Computed values

Calculations on C14H12N2Te4 (space group P-1) (at 2 GPa) with r2SCAN meta-GGA yield a D(E) averaged from about 0.4 eV below to about 0.4 eV above EF of 0.086 states/eV per atom.

Calculations on Na4NbO12Ta3 (space group Im-3m) with SevenNet-0 (machine-learned potential) yield a polycrystalline shear modulus in the Voigt-Reuss-Hill approximation of 99.71 GPa, a modulus of elasticity (Hill average) of 254.6 GPa, an elastic stiffness c11 of 412.4 GPa, an elastic stiffness c12 of 79.06 GPa, an elastic stiffness c44 of 69.76 GPa and a polycrystalline Poisson's ratio ν (Hill average) of 0.277.

Calculations on Br2ClTi (space group Amm2) with rev-vdW-DF2 yield a volume per atom of 26.9 Å3/atom.

With GGA-PBEsol, we obtain for AlBi2ClS4 (space group C2/m) (remark: without LO-TO splitting) an ω_max(Γ) of 370 cm^-1.

Calculations on Gd3Pb7 (space group Cmmm) with GGA-PBEsol yield a D(E) averaged from about 0.2 eV below to about 0.2 eV above EF of 0.631 states/eV per atom, a spin polarization near the Fermi level of -30.26 % and a maximum local spin moment of 7.011 μB.

With MACE-MPA-0 (machine-learned potential), we obtain for AsCoNi (space group P4/nmm) a relative energy E_rel (reference: P-62m structure) of -38.04 meV/atom.

With GGA-PBEsol, we obtain for Fr2PtH4 (space group I4/mmm) a volume per atom of 24.3 Å3/atom.

Calculations on CdGePBi (space group I212121) with GGA-PBEsol yield a formation energy per atom of 0.11 eV/atom.

With vdW-DF3-opt2, we obtain for a 2D form of B3GaN2P2 (uniaxial strain εyy = +1%, y in-plane and ⊥ shortest lattice vector) (remark: doubtful) an ionization energy of 5.35 eV.

Experiment gives Pt5Pu (phase not stated) a formation enthalpy of -265 kJ/mol (298 K, Knudsen effusion mass spectrometry). Calculations on Pt5Pu (space group R3m) with PET-OMat-S (machine-learned potential) yield a formation energy per atom of -0.46 eV/atom.

Calculations on AgPdSc2 (space group Fm-3m) with PET-OMat-S (machine-learned potential) yield a bulk modulus B0 of 93 GPa.

Calculations on Ti2Si2MoC5 (space group P3m1) (P3m1 order with 25% unlike pairs) with HSE12 yield a D(E) averaged from about 0.4 eV below to about 0.4 eV above EF of 0.202 states/eV per atom.

Calculations on Ag2AuPdSi6 (space group P2) with GGA-PBEsol yield a volume per atom of 16.4 Å3/atom.

Calculations on w-aluminum nitride ([1-100], [11-20] shear strain component = +4.5%) with PBEsol+D3(BJ) yield an E_strained − E_unstrained of 7.813 meV/atom and a τ_shear of 5.366 GPa.

Calculations on HfSe (space group Cmcm) with LAK (remark: doubtful: it includes the strain energy of another functional's geometry) yield a formation energy per atom of -0.99 eV/atom.

Calculations on B2Fe5Si (space group I4/mcm) (uniaxial strain ∥ [100]: +2.4%) with MACE-MPA-0 (machine-learned potential) yield an E_strained − E_unstrained of 3.896 meV/atom and a uniaxial stress (+ tensile, − compressive) of 5.333 GPa.